## monoclinic Ce2 Rb1 S8 Sb1 [Cm, monoclinic]
r2SCAN+rVV10 results
hole mass (at 16° from the normal to the bc plane): 3.9 m_e
hole mass (along b): 6.3 m_e
hole mass (at 16° from c): 7.5 m_e

## LiH2AsO4 [Pna21]
r²SCAN results
hole mass (along c): 8.6 m_e
hole mass (along a): 26 m_e
hole mass (along b): 39 m_e

## monoclinic Bi1 Cu1 Sr1 Te3 [P21/m, monoclinic]
r2SCAN+rVV10 results
hole mass (along b): 0.28 m_e
hole mass (at 5° from the normal to the ab plane): 34 m_e

## triclinic C16H22N2 [P-1, triclinic]
r2SCAN+rVV10 results
hole mass (at 7° from b): 4.0 m_e
hole mass (at 19° from a): 12 m_e
hole mass (at 9° from the normal to the ab plane): 26 m_e

## monoclinic Bi1 Br6 Rh1 [C2, monoclinic]
r2SCAN+rVV10 results
hole mass (at 18° from the normal to the bc plane): 1.7 m_e
hole mass (at 18° from c): 2.9 m_e
hole mass (along b): 3.4 m_e

## triclinic F1 Ga1 Li1 O4 P1 [P-1, triclinic]
r²SCAN results
hole mass (at 13° from b): 2.2 m_e
hole mass (at 20° from [111]): 4.5 m_e
hole mass (at 11° from [10−1]): 31 m_e

## Na2CdSi2O6 [Pmn21]
r²SCAN results
hole mass (along a): 2.2 m_e
hole mass (along c): 9.3 m_e
hole mass (along b): 31 m_e

## monoclinic F11 O1 V3 [P21, monoclinic]
r2SCAN+U+rVV10 results
hole mass (along a): 3.2 m_e
hole mass (along b): 25 m_e

## monoclinic Ce1 K2 Li2 S4 [C2/m, monoclinic]
r²SCAN results
hole mass (at 4° from a): 1.5 m_e
hole mass (along b): 3.1 m_e
hole mass (at 4° from the normal to the ab plane): 8.2 m_e

## tetragonal Al2 As1 Bi1 [I-42d, tetragonal]
r2SCAN+rVV10 results
hole mass (in the ab plane): 0.51 m_e
hole mass (along c): 0.34 m_e

## CsPbI2Br [I4/mcm]
r2SCAN+rVV10 results
hole mass (in the ab plane): 0.20 m_e
hole mass (along c): 0.24 m_e

## monoclinic KZnBr3·2H2O [P21/c, monoclinic]
r²SCAN results
hole mass (along b): 3.9 m_e
hole mass (at 25° from the normal to the bc plane): 5.0 m_e
hole mass (at 2° from [10−1]): 21 m_e

## ReTeSCl4 [I-4]
r2SCAN+rVV10 results
hole mass (in the ab plane): 16 m_e
hole mass (along c): 22 m_e

## K3Np2PuSe6 [C2/m]
r2SCAN+rVV10 results
hole mass (along a): 0.77 m_e
hole mass (along b): 2.9 m_e
hole mass (normal to the ab plane): 35 m_e

## orthorhombic Na1 Ni1 P2 Rb1 [Cmcm, orthorhombic]
r²SCAN results
hole mass (along c): 0.36 m_e
hole mass (along b): 5.6 m_e
hole mass (along a): 12 m_e

## monoclinic Co1 Li3 Mn1 Ni1 O6 [C2, monoclinic]
r2SCAN+U results
hole mass (along [101]): 2.7 m_e
hole mass (along b): 2.8 m_e
hole mass (at 2° from [10−1]): 24 m_e

## trigonal Ba1 Ir1 O6 Sb1 [P312, trigonal]
r²SCAN results
hole mass (in the ab plane): 1.7 m_e

## monoclinic F4 Ir1 O2 Rb2 [C2/m, monoclinic]
r²SCAN results
hole mass (normal to the bc plane): 28 m_e

## CsCOF3 [P21/c]
r²SCAN results
hole mass (along b): 32 m_e
hole mass (at 3° from a): 37 m_e

## Rb2NaNbS4 [P-1]
r2SCAN+rVV10 results
hole mass (at 19° from [111]): 0.93 m_e
hole mass (at 19° from [11−1]): 1.4 m_e
hole mass (along [1−10]): 14 m_e

## rhombohedral Cu3 La1 Se3 [R-3, rhombohedral]
r²SCAN results
hole mass (in the ab plane): 0.58 m_e
hole mass (along c): 1.2 m_e

## tetragonal I5 In4 Rb1 [I4/m, tetragonal]
r2SCAN+rVV10 results
hole mass (in the ab plane): 0.76 m_e
hole mass (along c): 0.29 m_e

## hexagonal As2 Ba3 P1 [P-62m, hexagonal]
r2SCAN+rVV10 results
hole mass (in the ab plane): 2.6 m_e
hole mass (along c): 0.84 m_e

## hexagonal Na2 Nb2 O21 P6 [P63/m, hexagonal]
r²SCAN results
hole mass (in the ab plane): 3.6 m_e
hole mass (along c): 24 m_e